Simulation summary

According to r2SCAN, FeHfMnN3 (#11) has an atomic volume of 12.0 Å^3/atom.